DFT results

Q: What does r2SCAN+U give for orthorhombic CeNp3O8 in Cmmm?
A: The nearest neighbours (Np–O) is 2.35 Å and the nearest neighbours (Ce–O) is 2.36 Å.

Q: What does DFT (r2SCAN) give for Ba2MgCuZn2 in Ibam?
A: The nearest neighbours (Cu–Zn) is 2.55 Å, the nearest neighbours (Mg–Zn) is 2.81 Å and the nearest neighbours (Ba–Cu) is 3.32 Å.

Task: estimate the r2SCAN+rVV10 result for trigonal Cl2IRb3 in P-3m1.
Answer: nearest neighbours (Rb–Cl) 3.30 Å and nearest neighbours (Rb–I) 3.59 Å

Q: What does r2SCAN+rVV10 give for monoclinic I4LiPbTl in P21/m?
A: The nearest neighbours (Li–I) is 2.68 Å, the nearest neighbours (Pb–I) is 3.19 Å and the nearest neighbours (Tl–I) is 3.36 Å.

Q: What does DFT (r2SCAN) give for monoclinic In2S6Ta2Ti in C2/m?
A: The nearest neighbours (Ta–S) is 2.43 Å, the nearest neighbours (Ti–S) is 2.44 Å and the nearest neighbours (In–S) is 2.85 Å.

Q: What does r2SCAN+rVV10 give for GaI2Cl in P-1?
A: The nearest neighbours (Ga–Cl) is 2.15 Å and the nearest neighbours (Ga–I) is 2.48 Å.

Task: estimate the DFT (r2SCAN) result for RhV3O9 in C2/c.
Answer: nearest neighbours (V–O) 1.66 Å and nearest neighbours (Rh–O) 1.98 Å

Task: estimate the DFT (r2SCAN) result for orthorhombic Ag3MgY4 in Pmmm.
Answer: nearest neighbours (Y–Ag) 3.09 Å and nearest neighbours (Y–Mg) 3.18 Å

Q: What does DFT (r2SCAN) give for CeAg8Se6 in R-3?
A: The nearest neighbours (Ag–Se) is 2.61 Å and the nearest neighbours (Ce–Se) is 2.91 Å.

Q: What does r2SCAN+rVV10 give for monoclinic AgBiBr6Tl2 in P21/c?
A: The nearest neighbours (Ag–Br) is 2.81 Å, the nearest neighbours (Bi–Br) is 2.86 Å and the nearest neighbours (Tl–Br) is 3.29 Å.

Task: estimate the DFT (r2SCAN) result for rhombohedral CaMg9Y2 in R-3m.
Answer: nearest neighbours (Mg–Mg) 2.99 Å, nearest neighbours (Y–Mg) 3.47 Å and nearest neighbours (Ca–Mg) 3.51 Å

Q: What does DFT (r2SCAN) give for La2YScO6 in P21/c?
A: The nearest neighbours (Sc–O) is 2.10 Å, the nearest neighbours (Y–O) is 2.24 Å and the nearest neighbours (La–O) is 2.37 Å.

Q: What does DFT (r2SCAN) give for tetragonal Cu4Pt5W in P4/mmm?
A: The nearest neighbours (Pt–Cu) is 2.61 Å and the nearest neighbours (W–Pt) is 2.74 Å.

Q: What does DFT (r2SCAN) give for rhombohedral Ho3Na3S8Te in R-3m?
A: The nearest neighbours (Te–S) is 2.67 Å, the nearest neighbours (Ho–S) is 2.72 Å and the nearest neighbours (Na–S) is 2.90 Å.

Q: What does DFT (r2SCAN) give for rhombohedral Al3C in R-3m?
A: The nearest neighbours (Al–C) is 2.05 Å and the nearest neighbours (Al–Al) is 2.73 Å.

Task: estimate the DFT (r2SCAN) result for orthorhombic Au2Ge4Pd2Sr3 in Immm.
Answer: nearest neighbours (Ge–Ge) 2.47 Å, nearest neighbours (Pd–Ge) 2.51 Å, nearest neighbours (Au–Ge) 2.56 Å, nearest neighbours (Sr–Au) 3.34 Å and nearest neighbours (Sr–Ge) 3.34 Å

Q: What does DFT (r2SCAN) give for rhombohedral CdF12Fr2Zn3 in R-3m?
A: The nearest neighbours (Zn–F) is 1.94 Å, the nearest neighbours (Cd–F) is 2.19 Å and the nearest neighbours (Fr–F) is 3.19 Å.

Task: estimate the DFT (r2SCAN) result for tetragonal MoVW2 in P4/mmm.
Answer: nearest neighbours (V–W) 2.70 Å and nearest neighbours (W–Mo) 2.70 Å

Q: What does r2SCAN+U give for rhombohedral F12K2Ni3Tl in R-3m?
A: The nearest neighbours (Ni–F) is 1.90 Å, the nearest neighbours (Tl–F) is 2.19 Å and the nearest neighbours (K–F) is 2.89 Å.

Q: What does DFT (r2SCAN) give for La8ScIn2 in Immm?
A: The nearest neighbours (La–La) is 3.09 Å, the nearest neighbours (La–In) is 3.37 Å and the nearest neighbours (La–Sc) is 3.51 Å.

Q: What does r2SCAN+rVV10 give for C8H9ClO2 in Pnma?
A: The nearest neighbours (C–H) is 1.08 Å, the nearest neighbours (C–O) is 1.35 Å, the nearest neighbours (C–C) is 1.38 Å and the nearest neighbours (C–Cl) is 1.75 Å.

Q: What does DFT (r2SCAN) give for tetragonal Cd2In2IrLi2Pt in P-4m2?
A: The nearest neighbours (Ir–In) is 2.79 Å, the nearest neighbours (Li–In) is 2.79 Å, the nearest neighbours (Li–Cd) is 2.80 Å and the nearest neighbours (Pt–Cd) is 2.81 Å.

Task: estimate the DFT (r2SCAN) result for Y3NCl6 in P-1.
Answer: nearest neighbours (Y–N) 2.20 Å and nearest neighbours (Y–Cl) 2.63 Å

Q: What does r2SCAN+U give for triclinic Br8Li2NpPb in P-1?
A: The nearest neighbours (Li–Br) is 2.50 Å, the nearest neighbours (Np–Br) is 2.74 Å and the nearest neighbours (Pb–Br) is 2.99 Å.

Q: What does r2SCAN+rVV10 give for Sr2MnGaSe5 in Cmc21?
A: The nearest neighbours (Ga–Se) is 2.34 Å, the nearest neighbours (Mn–Se) is 2.52 Å and the nearest neighbours (Sr–Se) is 3.05 Å.

Task: estimate the DFT (r2SCAN) result for hexagonal Ga6Ti in P63/mmc.
Answer: nearest neighbours (Ga–Ga) 2.62 Å and nearest neighbours (Ti–Ga) 2.74 Å

Task: estimate the DFT (r2SCAN) result for trigonal As2LaMgNi2 in P-3m1.
Answer: nearest neighbours (Ni–As) 2.41 Å, nearest neighbours (Mg–Ni) 2.66 Å and nearest neighbours (La–As) 3.11 Å

Task: estimate the r2SCAN+rVV10 result for tetragonal Cs10STe4 in I4/m.
Answer: nearest neighbours (Cs–S) 3.58 Å and nearest neighbours (Cs–Te) 3.80 Å

Task: estimate the r2SCAN+rVV10 result for orthorhombic As2Cs2InLi in Ibam.
Answer: nearest neighbours (In–As) 2.71 Å, nearest neighbours (Li–As) 2.81 Å and nearest neighbours (Cs–As) 3.59 Å

Task: estimate the DFT (r2SCAN) result for YCu9Sn2 in P4/mbm.
Answer: nearest neighbours (Cu–Cu) 2.39 Å, nearest neighbours (Cu–Sn) 2.65 Å and nearest neighbours (Y–Cu) 3.06 Å

Q: What does r2SCAN+rVV10 give for trigonal Br6InKPb in P-31c?
A: The nearest neighbours (In–Br) is 2.69 Å, the nearest neighbours (Pb–Br) is 3.02 Å and the nearest neighbours (K–Br) is 3.23 Å.

Task: estimate the DFT (r2SCAN) result for hexagonal Hg2INaO2 in P6222.
Answer: nearest neighbours (Hg–O) 2.04 Å, nearest neighbours (Na–O) 2.42 Å and nearest neighbours (Hg–I) 3.35 Å